Calculated properties

We ran r2SCAN meta-GGA on β-Ga2O3 (C2/m) with Mn on 4.17% of the Ga sites (1.6×10²¹ cm⁻³) (periodic array of neutral dopants, site beside 6 O, at the undoped r2SCAN lattice, site symmetry m, no spin-orbit coupling) (remark: not checked against measurements; another form is close in energy, and other methods may prefer it) and found that its mag. moment/dopant is 4 μB, its magnetic moment of the manganese atom is 3.70 μB and its magnetic moment on the atoms neighboring Mn is 0.11 μB.